Computed values

bcc Mo Σ13 (431)[-111] symmetric tilt grain boundary containing Pt, substituting for Mo 2.9 Å from the boundary plane, one solute atom per 1.01 nm²
functional: r2SCAN
remark: this method missed its lab check
solute segregation energy, referenced to a substitutional site in bulk Mo (negative values favour segregation): -0.27 eV

Zr at the Mo/TiN coincidence phase boundary, (110) plane of Mo against the N-terminated (111) plane of TiN, one solute atom per 0.98 nm², matched at 14:13 surface cells, rotated by 0.8°, TiN strained by 0.2% and -2.7%
functional: PBEsol
remark: not checked against measurements; an idealized interface, with no sites tried inside the TiN
minimum segregation energy over all sites, relative to a substitutional site in bulk Mo (negative if bound): -1.30 eV